Computed values

α-cristobalite SiO2(101) slab bearing 4.9 single silanols (≡Si-OH) per square nanometer of surface, band of the bend of OH bonded to Si (mixed with the Si-O stretch of OH bonded to Si; motion of the slab's own bonds; one mode per cell) at the reacting site after the step O-MoOCl3* + H2S → O-MoOCl2(SH)* + HCl (earlier: MoOCl4 binds at O-H and loses Cl as HCl), simulation cell of 1.6 nm² by r2SCAN+rVV10 (remark: not checked against measurements; the product may have lower forms; less sure, as it couples to atoms that were held) -> infrared intensity (per cell, field normal to the surface) 39 km/mol